DFT results

| Formula | Symmetry | Case | Method | Remark | Result |
|---|---|---|---|---|---|
| reaction Co(acac)3(g) + 2 SiHCl3(g) + 3/2 H2(g) → CoSi(s) + SiCl4(g) + 6 C2H4(g) + 3 CO2(g) + 2 HCl(g) | - | acac: acetylacetonate | RPBE//rev-vdW-DF2 | this method missed its lab check, putting depositions too far uphill | ΔE_rxn (electronic) 1.89 eV; reaction free energy at 200 °C with each gas at 1 bar -4.03 eV; reaction free energy at 300 °C with each gas at 1 bar -5.19 eV; reaction free energy at 400 °C with each gas at 1 bar -6.33 eV |
| N2H4* → 2 NH2* on CH2CHCH2-precovered Rh(111) (2.0 CH2CHCH2/nm²) | - | in-plane cell area 1.01 nm² | harmonic transition-state theory on rev-vdW-DF2 | this method missed its lab check on clean surfaces' barriers | lg(k_fwd/s⁻¹) at 200 °C 9.6; lg(k_fwd/s⁻¹) at 300 °C 10.0; lg(k_fwd/s⁻¹) at 400 °C 10.4; log₁₀(k_−1/s⁻¹), reverse step, per site with θ = 1 for each reacting adsorbate, T = 300 °C -2.5 |
| unsupported 8-cation-layer Hf0.5Zr0.5O2 (112) slab cleaved from the tetragonal P42/nmc phase | - | orientation given in the axes of a 3.6 × 3.6 × 5.2 Å cell, Hf planes alternating with Zr planes, 1 HF per surface, in-plane cell area 37 Å² | HSE06 on r2SCAN+rVV10 geometries | this method missed its lab check; it may have no barrier to the lower form; sensitive to the arrangement of H; only metastable; the k-mesh can miss a band edge | IE from the bulk valence band edge (higher-E_vac face) 9.53 eV; IP (bulk VBM, lower-vacuum-level side) 9.42 eV |
| isolated neutral C–Pd atom pair | - | lowest state identified, spin-unrestricted SCF | scalar-relativistic r2SCAN | - | difference between the numbers of majority- and minority-spin electrons at 0.15 Å 2; difference between the numbers of majority- and minority-spin electrons at 0.2 Å 2; difference between the numbers of majority- and minority-spin electrons at 0.25 Å 2; difference between the numbers of majority- and minority-spin electrons at 0.3 Å 2; difference between the numbers of majority- and minority-spin electrons at 0.35 Å 2; difference between the numbers of majority- and minority-spin electrons at 0.4 Å 2 |
| stack of MoS2, WS2 and WS2 (bottom to top) in AbA BcB CaC stacking | - | anion positions in capital letters, lowest plane first, strained to remove the lattice mismatch | HSE06-D3(BJ) on r2SCAN+rVV10 geometries | not checked against measurements | Δφ (electrostatic potential in vacuum, above minus below) -73.5 mV; out-of-plane 2D polarization (positive upward) -0.651 pC/m |
| gas-phase reaction GeMe3Cl → GeMe2Cl + Me | - | - | a collision-limit estimate on ωB97M(2)//PBE0-D3(BJ) | not checked against measurements | log10 of an upper bound on the high-pressure rate constant in s⁻¹ at 200 °C -18.9; log10 of an upper bound on the high-pressure rate constant in s⁻¹ at 300 °C -12.3; log10 of an upper bound on the high-pressure rate constant in s⁻¹ at 400 °C -7.7 |
| the gas-phase dissociative ionization e⁻ + Cu(allyl)2 → Cu(allyl)⁺ + allyl + 2 e⁻ | - | - | PBE0-D3(BJ)//ωB97X-D3(BJ) | not checked against measurements | 0 K thermochemical threshold energy 8.75 eV |
| PZT 50/50 (Pb2ZrTiO6) | R3m | silicon at the oxygen position (SiO), 9b site, 1 Ti and 1 Zr neighbors at an average distance of 2.05 Å | DD-RSH-CAM | - | (+4/+2) thermodynamic transition level above the valence band edge 3.13 eV; (+4/+2) thermodynamic transition level below the conduction band edge 1.26 eV; (+2/-2) thermodynamic transition level above the valence band edge 3.27 eV; (+2/-2) thermodynamic transition level below the conduction band edge 1.11 eV |